crystal	space group	case	method	result
Ca2ScPt7P3	I-4m2, No. 119	-	rev-vdW-DF2	density of states within about 0.4 eV of the Fermi level 0.318 states/eV per atom
NaBa3Ta2O9	P-3m1, No. 164	neutral sodium-on-barium antisite defect (site 1 of 2), supercell of 30 atoms	PBEsol	density of states within about 0.4 eV of the Fermi level 0.693 states/eV per atom
Sr3Zr2RuO9	P4/mmm, No. 123	-	r²SCAN	density of states within about 0.4 eV of the Fermi level 0.134 states/eV per atom; spin polarisation near the Fermi level -82.06 %; largest spin moment on one atom 1.265 μB
double perovskite Ba2EuSbO6	-	lanthanum at the barium position, 1 in every 8 substituted	r²SCAN	density of states within about 0.4 eV of the Fermi level 0.346 states/eV per atom; spin polarisation near the Fermi level 100 %; net spin moment of the cell 25 μB; largest spin moment on one atom 6.172 μB
Rb2Sc2Bi2Se	I4/mmm, No. 139	neutral selenium vacancy, supercell of 35 atoms	HSE06	density of states within about 0.4 eV of the Fermi level 0.217 states/eV per atom
WPt12	Im-3, No. 204	neutral interstitial hydrogen atom, supercell of 26 atoms	WC	density of states within about 0.4 eV of the Fermi level 1.042 states/eV per atom
KMo6S8	R-3, No. 148	neutral interstitial hydrogen atom, supercell of 30 atoms	r2SCAN+D3(BJ)	density of states within about 0.4 eV of the Fermi level 0.544 states/eV per atom
Pd3Bi2S2	I213, No. 199	neutral palladium self-interstitial, supercell of 28 atoms	r²SCAN	density of states within about 0.4 eV of the Fermi level 0.268 states/eV per atom
TiFeSi	P-62m, No. 189	neutral silicon-on-titanium antisite defect, supercell of 27 atoms	PBEsol	density of states within about 0.4 eV of the Fermi level 0.655 states/eV per atom; spin polarisation near the Fermi level 8.04 %; net spin moment of the cell 4.641 μB; largest spin moment on one atom 0.963 μB
GeSiC	P1, No. 1	antimony at the germanium position (site 3 of 4), 1 in every 8 substituted	r2SCAN+SOC	density of states within about 0.4 eV of the Fermi level 0.152 states/eV per atom
CaMo6S8	R-3	Se substituting for S (next to 1 Ca and 3 Mo), 1 in 16	SCAN+rVV10	density of states within about 0.4 eV of the Fermi level 0.500 states/eV per atom
Pt9ZnIn2	P4/mmm, No. 123	cadmium at the indium position, 1 in every 4 substituted	PBEsol	density of states within about 0.4 eV of the Fermi level 0.747 states/eV per atom
CaPdCd	Pnma, No. 62	-	r2SCAN+D3(BJ)-ATM	density of states within about 0.4 eV of the Fermi level 0.400 states/eV per atom
GaGe2Sb	I-42d, No. 122	neutral interstitial lithium atom, supercell of 32 atoms	r²SCAN	density of states within about 0.4 eV of the Fermi level 0.201 states/eV per atom
ordered Hf0.5Ti1.5CAs	P3m1, No. 156	tungsten at the titanium position (site 1 of 3), 1 in every 12 substituted	r2SCAN+SOC	density of states within about 0.4 eV of the Fermi level 0.480 states/eV per atom
YPd4Zn8	C2/m, No. 12	-	N12	density of states within about 0.4 eV of the Fermi level 0.447 states/eV per atom
MAX-phase Ti2GaN	-	hafnium at the titanium position, 1 in every 16 substituted	optB88-vdW	density of states within about 0.4 eV of the Fermi level 0.444 states/eV per atom
Ti2Mo2S7Te	P3m1	neutral Mo-on-Ti antisite (6-fold site), 36-atom cell	r2SCAN+D3(BJ)-ATM	density of states within about 0.4 eV of the Fermi level 0.290 states/eV per atom; spin polarisation near the Fermi level 36.99 %; largest spin moment on one atom 0.759 μB
RhPd2In4	I4/mmm	neutral C interstitial, 28-atom cell	r2SCAN+SOC	density of states within about 0.4 eV of the Fermi level 0.415 states/eV per atom
Mg4PtSi2	R-3m, No. 166	silver at the platinum position, 1 in every 4 substituted	r2SCAN+SOC	density of states within about 0.4 eV of the Fermi level 0.312 states/eV per atom
ScPd7P2	I4/mmm	-	r²SCAN	density of states within about 0.4 eV of the Fermi level 0.357 states/eV per atom
beta-W-type Nb3In	-	rhenium at the indium position, 1 in every 8 substituted	r2SCAN+SOC	density of states within about 0.4 eV of the Fermi level 1.101 states/eV per atom
ScHfCo2	P4/mmm	neutral Hf-on-Co antisite, 32-atom cell	r2SCAN+rVV10	density of states within about 0.4 eV of the Fermi level 0.454 states/eV per atom; spin polarisation near the Fermi level 49.52 %; net spin moment of the cell 10.18 μB; largest spin moment on one atom 1.233 μB
Mg4Pd3In	P4/mmm, No. 123	silver at the magnesium position, 1 in every 16 substituted	r²SCAN	density of states within about 0.4 eV of the Fermi level 0.314 states/eV per atom